Computed values

* a free-standing (011) film of 8 cation layers cut from monoclinic (P21/c) ZrO2, bare: r2SCAN+rVV10 (remark: not checked against measurements) surface formation energy (mean of both faces) 1.8 J/m2, ΔE vs. bulk monoclinic (P21/c) 533.2 meV per cation, magnitude of the vacuum-level step across the film 0.00 eV
* free-standing (100) slab of polar orthorhombic (Pca21) Hf0.5Zr0.5O2 with 6 cation layers, polarization along c, alternating Hf and Zr planes, 2 O replaced by NH per 26 Å² cell on each surface: r2SCAN+rVV10 (remark: not checked against measurements) surface formation energy (mean of both faces, relative to the crystal and free NH3 and H2O at 0 K) 3.2 J/m2, E − E_ref (ref.: bulk monoclinic P21/c with isolated NH3 and H2O at 0 K) 897.2 meV per cation, energy of the parent bulk crystal relative to the bulk monoclinic (P21/c) phase 38.7 meV per cation, ΔE per O → NH substitution vs. the bare slab (NH3 in, H2O out, negative if favorable) 1.084 eV
* Pbcn HfO2 (110) slab in vacuum (2 cation layers), pristine surface, indexed using lattice parameters 4.9, 5.7 and 5.2 Å: HSE06 on r2SCAN+rVV10 geometries (remark: not checked against measurements) surface formation energy (mean of both faces) 1.4 J/m2, ΔE vs. bulk monoclinic (P21/c) 910.5 meV per cation, energy of the parent bulk crystal relative to the bulk monoclinic (P21/c) phase 65.5 meV per cation, magnitude of the vacuum-level step across the film 0.00 eV